Computed values

| Formula | Symmetry | Method | net spin moment [μB per atom] |
|---|---|---|---|
| Ta2FeB2 | P4/mbm, no. 127 | PBE | 0.0 |
| Ag4Al2Si3O10 | Pmm2, no. 25 | r2SCAN | 0.0 |